Computed values

Formula	Symmetry	Functional	Remark	net spin moment [μ_B/atom]
palladium copper germanide (Pd4Cu5Ge)	P-1	DFT (r2SCAN)	-	0.00
Hf(TeO3)2	Pa-3	r2SCAN+rVV10	-	0.00
WIrBe2	Fm-3m	SCAN	-	0.33
titanium vanadium aluminum carbide (TiV4Al2C3)	R-3m	DFT (r2SCAN)	-	0.00
intermetallic LiYMg8	P3m1	DFT (r2SCAN)	the magnetic order is undecided	0.03
Ru3Ti3AsP2	Pnma	r2SCAN+rVV10	-	0.00
intermetallic Zn3In	P6_3/mmc	r2SCAN+rVV10	-	0.00
PtI2	R-3	DFT (r2SCAN)	-	0.00
Mg2GeP2Se	I-4m2	r2SCAN+rVV10	-	0.00
Sn2Os2Ru2TaY	P-4m2	DFT (r2SCAN)	-	0.00
magnesium copper antimonide (MgCu4Sb2)	P4/mmm	DFT (r2SCAN)	-	0.00
GeTeO4	P2_1/m	r2SCAN+rVV10	-	0.00
SrCuPF	P4/nmm	r2SCAN+rVV10	-	0.00
osmium arsenide (OsAs4)	P2_1/c	r2SCAN+rVV10	-	0.00
NbSI2	P1	r2SCAN+D4	-	0.00
LiVMoN3	P63mc	DFT (r2SCAN)	the magnetic order is undecided	0.00
Li2Ni2H3	Cmmm	DFT (r2SCAN)	-	0.00
RaLa4Ti4O15	P-3c1	DFT (r2SCAN)	-	0.00
barium strontium tin sulfide (BaSrSnS3)	P3m1	r2SCAN+rVV10	-	0.00
Mg2PdAgGeSb	Pmm2	r2SCAN+rVV10	-	0.00
InSI	R3m	r2SCAN+rVV10	-	0.00
Bi8SiF6	I4mm	DFT (r2SCAN)	-	0.00
FeCuPrBaO5	P4mm	r2SCAN+U	4f moments left out	0.00
zinc beryllium oxide (Zn2BeO3)	Cmc2_1	HSE06+D3	-	0.00